Calculated properties

Crystal; Symmetry; System; Method; Remark; ΔE_sub [eV]
In₅GaP₄As₂; P-4m2, no. 115; germanium at the phosphorus position (next to 4 In), site fraction 1/8; MACE-MPA-0 (machine-learned potential); -; 0.87
Pd₇SnGe₂; Fmmm, no. 69; platinum at the palladium position (11-fold site), site fraction 1/21; DFT-LDA; doubtful: it includes the strain energy of another functional's geometry; 0.14
BaSn2O3; Pca21; N substituting for O (site 2 of 3), 1 in 12; rMS-RPBEl; doubtful: it includes the strain energy of another functional's geometry; 4.15
Ag₂O₃ (silver(III) oxide); Fdd2, no. 43; vanadium at the silver position, site fraction 1/12; r2SCAN meta-GGA; -; -7.44
Pb₂ZrNbO₆; R3m, no. 160; copper at the lead position (site 1 of 2), site fraction 1/8; r2SCAN meta-GGA; -; 0.77
MgY₂Ag; Fm-3m, no. 225; copper at the silver position, site fraction 1/8; PET-OMat-S (machine-learned potential); -; 0.40
orthorhombic tungsten diphosphide; -; bismuth at the tungsten position, site fraction 1/12; HSE06 hybrid DFT; -; 5.77
Ga5Al3Te3Se5; P3m1; P substituting for Se (site 5 of 5), 1 in 15; rVV10; -; 1.20
ordered Mg₀.₂Zn₀.₈O; Immm, no. 71; aluminum at the zinc position (site 1 of 2), site fraction 1/20; r2SCAN meta-GGA; -; -2.08
Ru₃PtPd₂Si₃; Pm, no. 6; zinc at the platinum position, site fraction 1/4; DFT (PBEsol); -; 1.02
Y₂Au; Pnma, no. 62; palladium at the gold position, site fraction 1/8; r2SCAN+SOC; doubtful: it includes the strain energy of another functional's geometry; 0.38
Ir₃ZnGa₂; P4/mmm, no. 123; magnesium at the zinc position, site fraction 1/4; PET-OMat-S (machine-learned potential); -; -0.59
Hf8C3N4; C2/m; Ge substituting for C (site 1 of 2), 1 in 6; PET-MAD-S 1.6 (machine-learned potential); -; 4.09
Ca₃Pd₂Au₇; C2/m, no. 12; strontium at the calcium position (20-fold site), site fraction 1/9; r2SCAN meta-GGA; -; -0.25
chalcopyrite cadmium germanium phosphide; -; arsenic at the germanium position, site fraction 1/8; DFT-LDA; doubtful: it includes the strain energy of another functional's geometry; 1.42
Ti₂Ir₂Au; P4/mbm, no. 127; platinum at the iridium position, site fraction 1/12; HSE06 hybrid DFT; doubtful: it includes the strain energy of another functional's geometry; -0.39
CsCl-type PdCu; -; bismuth at the palladium position, site fraction 1/16; r2SCAN meta-GGA; -; 0.35
Sc₄IrPd₃; P4/mmm, no. 123; silver at the palladium position (14-fold site), site fraction 1/12; MACE-MPA-0 (machine-learned potential); -; 1.31
TaRh; Pmma, no. 51; tungsten at the tantalum position (site 1 of 2), site fraction 1/12; DFT (PBEsol); -; 0.59
MgBeSe₂; Cm, no. 8; polonium at the selenium position (next to 1 Be), site fraction 1/24; vdW-DF-cx; doubtful: it includes the strain energy of another functional's geometry; 1.86
Ti3SiGe2; P63/mmc; Ta substituting for Ti (next to 6 Ge), 1 in 18; HSE06 hybrid DFT; -; 0.90
Sc₄Ge₂O; I4/mmm, no. 139; indium at the germanium position, site fraction 1/10; r2SCAN+SOC; doubtful: it includes the strain energy of another functional's geometry; 1.05
Ga₅AlNP₅; Pm, no. 6; indium at the gallium position (site 4 of 5), site fraction 1/10; DFT-LDA; doubtful: it includes the strain energy of another functional's geometry; 0.52
chalcopyrite copper gallium diselenide; I-42d, no. 122; sodium at the gallium position, site fraction 1/10; DFT (PBEsol); doubtful; 0.70